Calculations on an antiparallel bilayer of InSe in AbbA BaaB stacking (sites lettered from the bottom, anions in capitals) with rev-vdW-DF2 (remark: not checked against measurements) yield a valence band maximum relative to the vacuum above of -5.867 eV and a conduction band minimum relative to the vacuum above of -4.887 eV.